Simulation summary

Crystal & Case & Method & Remark & Transition level above valence band of amorphous Hf0.5Zr0.5O2 (+2/0) [eV] \\
\hline
V_O defect in the interface region of a-Hf0.5Zr0.5O2 on a-SiO2 & 1.2 Å into the a-Hf0.5Zr0.5O2 from interface 1 & r2SCAN & one site in one model; a nearby site is lower; a lower state of another sort isn't counted; a lower structure may be missing; the same calculation in HSE06 missed its lab check & 3.14 \\